Computed values

PBEsol predicts that Sc2InAlN4 (Pmmm) (at 15 GPa) has a longest distance from Sc to its first shell of neighbours of 2.192 Å and a change in volume of -6.089 %.
PBE predicts that YScSb4 (Amm2, no. 38) (-1.2% biaxial strain in the (100) plane) has a longest distance from Sc to its first shell of neighbours of 3.208 Å.
PBE predicts that Y2Sc3N5 (C2/m, no. 12) (-1.5% biaxial strain in the (001) plane) has a longest distance from Sc to its first shell of neighbours of 2.363 Å and a strain normal to the (001) plane of 0.805 %.
r²SCAN gives KScHf2O6 (Amm2) (at 2.5 GPa) a longest distance from Sc to its first shell of neighbours of 1.972 Å and a change in volume of -1.568 %.
LDA predicts that Y2Sc4InN7 (Cm, no. 8) (-2.25% uniaxial strain along [100]) has a longest distance from Sc to its first shell of neighbours of 2.310 Å and a mean transverse strain of 0.576 %.
r²SCAN predicts that ordered Sc0.5Al0.5N (Cm, no. 8) (-3% uniaxial strain along [001]) has a longest distance from Sc to its first shell of neighbours of 2.208 Å and a mean transverse strain of 0.947 %.
PBE predicts that YScSi2O7 (C2) (+0.5% biaxial strain in the (001) plane) has a longest distance from Sc to its first shell of neighbours of 2.162 Å and a strain normal to the (001) plane of -0.518 %.
LDA predicts that Sc3AlN4 (Cmmm) (+2% uniaxial strain along [001]) has a longest distance from Sc to its first shell of neighbours of 2.240 Å and a mean transverse strain of -0.409 %.